DFT results

crystal, space group, case, functional, remark, result
Ge5SeS4, C2/m, holes, r²SCAN+SOC, "The undoped crystal's own electrons and holes change the coefficient by 10 μV/K or more up to 10¹⁸ per cm³ at 300 K, up to 10¹⁹ at 600 K and up to 10¹⁹ at 900 K, and the second set's often at heavier doping and lower temperature too. Those values hang on the gap, and on giving electrons and holes the same relaxation time. r2SCAN usually makes a gap too narrow. HSE06 gives these bands a gap of 0.14 eV", (PF/τ)_max (300 K) 4.8 ×10¹⁰ W/(m K² s); (PF/τ)_max (600 K) 26 ×10¹⁰ W/(m K² s); (PF/τ)_max (900 K) 68 ×10¹⁰ W/(m K² s)
monoclinic Nb12WO33, -, -, HSE06, -, electronic contribution to the dielectric constant 4.65; index of refraction (n) 2.16; birefringence magnitude 0.031; R (below Eg) 0.134; electronic polarisability 83.6 Å³ per formula unit